First-principles data

Calculations on Al substituting for Sn in Hf2SnS3Se3 in P3m1 (1 in 4) with HSE06+D3(BJ) (remark: doubtful) yield a cell spin magnetic moment of 0.500 μB and a maximum site-projected spin moment of 0.049 μB.
With r2SCAN, we obtain for a substitutional arsenic impurity at the cadmium site (As_Cd) in stannite Cu2CdSnS4 (1 out of 4) (remark: doubtful) a cell spin magnetic moment of 0.184 μB and a maximum site-projected spin moment of 0.039 μB.
With HISS, we obtain for a neutral missing aluminum atom (v_Al) in Ga3AlSe2S2 in P3m1 (supercell of 32 atoms) (remark: doubtful) a cell spin magnetic moment of 1 μB.
With TM, we obtain for a neutral missing molybdenum atom (v_Mo) (site 4 of 4) in Mo2S3Te in Pmm2 (supercell of 24 atoms) (remark: doubtful: the moment doesn't fit the electron count, so bands are partly filled on this k-mesh) a cell spin magnetic moment of 2.771 μB and a maximum site-projected spin moment of 0.301 μB.
Calculations on Zn substituting for Cu in NaCuMnSe2 in Cm (1 in 6) with PBEsol (remark: doubtful: it relaxed to a cell whose proportions differ from the given one's by over 8%) yield a cell spin magnetic moment of 0.048 μB and a maximum site-projected spin moment of 3.852 μB.
With PBEsol, we obtain for a substitutional bismuth impurity at the tellurium site (Bi_Te) in Cd3S2Te in Fdd2 (1 out of 4) (remark: doubtful) a cell spin magnetic moment of 0.296 μB and a maximum site-projected spin moment of 0.080 μB.
Calculations on a neutral missing bismuth atom (v_Bi) in NiBiAsO5 in P-1 (supercell of 32 atoms) with r2SCAN (remark: doubtful) yield a cell spin magnetic moment of 7 μB and a maximum site-projected spin moment of 1.839 μB.
With r2SCAN+rVV10, we obtain for a neutral H interstitial in Mg6TiO8 in Fm-3m (30-atom cell) a cell spin magnetic moment of 1 μB and a maximum site-projected spin moment of 0.466 μB.
With PBEsol, we obtain for a neutral missing oxygen atom (v_O) (10-fold site) in SrPuO4 in R-3m (supercell of 24 atoms) a cell spin magnetic moment of 10 μB and a maximum site-projected spin moment of 2.502 μB.
Calculations on a substitutional antimony impurity at the germanium site (Sb_Ge) in BeHgGeSe4 in I-4 (1 out of 5) with MS-B86bl yield a cell spin magnetic moment of 0.925 μB and a maximum site-projected spin moment of 0.120 μB.
Calculations on a substitutional bismuth impurity at the silicon site (Bi_Si) in wurtzite-kesterite Cu2ZnSiS4 (1 out of 4) with AM05 (remark: doubtful: the moment doesn't fit the electron count, so bands are partly filled on this k-mesh) yield a cell spin magnetic moment of 0.677 μB and a maximum site-projected spin moment of 0.095 μB.
Calculations on a substitutional cobalt impurity at the tantalum site (Co_Ta) in trirutile Ta2VO6 (1 out of 8) with r2SCAN-L (remark: not the ground state) yield a cell spin magnetic moment of 12 μB and a maximum site-projected spin moment of 2.608 μB.
Calculations on a substitutional bismuth impurity at the tellurium site (Bi_Te) (site 1 of 2) in W3S4Te2 in Cm (1 out of 6) with r2SCAN+rVV10 yield a cell spin magnetic moment of 1 μB and a maximum site-projected spin moment of 0.187 μB.
With r2SCAN, we obtain for a substitutional molybdenum impurity at the aluminum site (Mo_Al) in cubic double perovskite Sr2AlTaO6 (1 out of 4) a cell spin magnetic moment of 3 μB and a maximum site-projected spin moment of 2.178 μB.
Calculations on a substitutional vanadium impurity at the silicon site in scheelite-type ZrSiO4 (1 out of 4) with PBEsol+SOC yield a cell spin magnetic moment of 0.999 μB, a maximum site-projected spin moment of 0.884 μB and a max. abs. orbital moment on a single atom of 0.002 μB.
With SOGGA, we obtain for neutral magnesium on the titanium site (Mg_Ti) in SrMg2Ti2O7 in Imm2 (supercell of 24 atoms) (remark: doubtful: the moment doesn't fit the electron count, so bands are partly filled on this k-mesh) a cell spin magnetic moment of 1.873 μB and a maximum site-projected spin moment of 0.468 μB.
With TASK, we obtain for a substitutional molybdenum impurity at the tantalum site (Mo_Ta) in KNaLaTaO5 in P4/nmm (1 out of 4) a cell spin magnetic moment of 1 μB and a maximum site-projected spin moment of 0.878 μB.
Calculations on a substitutional carbon impurity at the nitrogen site (C_N) (site 2 of 5) in Sc7InN8 in Pmmm (1 out of 16) with r2SCAN (remark: doubtful: the moment doesn't fit the electron count, so bands are partly filled on this k-mesh) yield a cell spin magnetic moment of 0.543 μB and a maximum site-projected spin moment of 0.244 μB.
Calculations on a substitutional scandium impurity at the zinc site (Sc_Zn) (site 1 of 8) in ZnS in P3m1 (1 out of 24) with vdW-DF2 (remark: doubtful: the moment doesn't fit the electron count, so bands are partly filled on this k-mesh) yield a cell spin magnetic moment of 0.873 μB and a maximum site-projected spin moment of 0.535 μB.
Calculations on Cu substituting for Sn in rutile SnO2 in P42/mnm (1 in 8) with r2SCAN (remark: doubtful: the moment doesn't fit the electron count, so bands are partly filled on this k-mesh) yield a cell spin magnetic moment of 0.500 μB and a maximum site-projected spin moment of 0.236 μB.
Calculations on a substitutional phosphorus impurity at the oxygen site (P_O) in rhombohedral LaGaO3 in R-3c (16.7% P doping) with PBEsol yield a cell spin magnetic moment of 0.936 μB and a maximum site-projected spin moment of 0.416 μB.
Calculations on a neutral missing gold atom (v_Au) in Cs3KAu2P2 in Pm (supercell of 32 atoms) with DSH yield a cell spin magnetic moment of 1 μB and a maximum site-projected spin moment of 0.209 μB.
With vdW-DF2, we obtain for a substitutional antimony impurity at the selenium site (Sb_Se) in MgCd5S5Se in P3m1 (1 out of 4) (remark: doubtful: the moment doesn't fit the electron count, so bands are partly filled on this k-mesh) a cell spin magnetic moment of 0.556 μB and a maximum site-projected spin moment of 0.252 μB.
With r2SCAN+rVV10, we obtain for As substituting for Zn in ZnAl2O4 spinel in Fd-3m (1 in 4) a cell spin magnetic moment of 1 μB and a maximum site-projected spin moment of 0.279 μB.